Simulation summary

According to HSE06, the (010) face of orthorhombic Au<sub>2</sub>Ag<sub>6</sub>Sb (gold silver antimonide) [Immm] (film 8.7 angstroms in thickness) has a workfunction of 4.09 eV.

At the mBEEF level, a (001)-oriented slab of SrIr<sub>4</sub>Ga<sub>2</sub>Ge<sub>4</sub> (strontium iridium gallium germanide) (~9 Å thick, indexed on the ordered crystal's axes, outermost Ge replaced by Pb) shows a workfunction of 4.43 eV.

According to r2SCAN, the (010) surface of Ca2Fe2Ge2N [C2/m] (9.8 Å film) has a workfunction of 3.80 eV.

According to r2SCAN, monoclinic Nb-W compound NbW<sub>4</sub> (110) [C2/m] (film 8.5 angstroms in thickness) has a workfunction of 4.45 eV.